Computed values

Calculations on a copper atom occupying an iron lattice site in AsFeK [P4/nmm] (1/8 substitution) with r2SCAN yield a DOS near EF (about ±0.4 eV) of 0.665 states/eV per atom and a spin polarization near the Fermi level of -11.81 %.